r2SCAN run on Mn4Zn5 (I4/mmm) finished: magnetization M = 0.00 μB/atom
r2SCAN run on Zr4Co2N (Fd-3m) finished: elastic constant C11 = 263 GPa, elastic constant C12 = 98.3 GPa, elastic constant C44 = 79.2 GPa